SrSnSe2 [Fd-3m] by PET-MAD-S 1.6 (machine-learned potential) -> ΔHf -1.36 eV/atom
Ge3Si5C5Sn3 [R3m, rhombohedral] by PBE -> ΔHf 0.48 eV/atom
CrKSe2 [R-3m, rhombohedral] by PBE -> ΔHf -0.83 eV/atom
PdIr5Ge2Si [Amm2, orthorhombic] by PBE (remark: doubtful: it includes the strain energy of another functional's geometry) -> ΔHf -0.15 eV/atom
AlB2-type YSi2 by r²SCAN -> ΔHf -0.57 eV/atom
Sn3Si5 [Pm] by PET-OMat-S (machine-learned potential) -> ΔHf 0.19 eV/atom
Ru4NbTaTi2 [P4/mmm, tetragonal] by PBEsol -> ΔHf -0.50 eV/atom
Zn4Pb7BaS12 [Pm, monoclinic] by LDA (remark: doubtful: it includes the strain energy of another functional's geometry) -> ΔHf -0.76 eV/atom
PdTiSi2 [Pmn21, orthorhombic] by PET-MAD-S 1.6 (machine-learned potential) -> ΔHf -0.51 eV/atom
TlAu7O4 [C2/m] by PBE -> ΔHf -0.05 eV/atom
AuAsP2S7 [C2] by PBE (remark: doubtful: it includes the strain energy of another functional's geometry) -> ΔHf -0.04 eV/atom
AlBN2 [Pmma, orthorhombic] by SCAN (remark: doubtful: it includes the strain energy of another functional's geometry) -> ΔHf -1.00 eV/atom
Hg2SSe [Cm, monoclinic] by PBE (remark: doubtful: it includes the strain energy of another functional's geometry) -> ΔHf -0.15 eV/atom
HfTiGe2O8 [C222] by vdW-DF-cx (remark: doubtful: it includes the strain energy of another functional's geometry) -> ΔHf -2.50 eV/atom
PtHfTe4 [P2/m, monoclinic] by LDA -> ΔHf -0.44 eV/atom
TaK2SbO6 [P4/mmm, tetragonal] by LDA (remark: doubtful: it includes the strain energy of another functional's geometry) -> ΔHf -2.49 eV/atom